DFT results

Q: What does rev-vdW-DF2 give for a single tungsten atom substituted into the ruthenium lattice 0.3 Å beneath the (10-11) face?
A: The height of W above the clean surface's top atoms is -0.27 Å, the displacement of W from the lattice site is 0.04 Å, the distance from W to the nearest Ru is 2.63 Å, the Bader charge of W is 0.68 e and the largest displacement of a host atom is 0.03 Å.

Task: estimate the rev-vdW-DF2 result for W_Ta in ε-TaN(10-11) (N termination, site depth 3.3 Å).
Answer: height of W above the clean surface's top atoms -3.32 Å, displacement of W from the lattice site 0.01 Å, distance from W to the nearest N 2.02 Å, distance from W to the nearest Ta 2.81 Å, Bader charge of W 0.83 e and largest displacement of a host atom 0.04 Å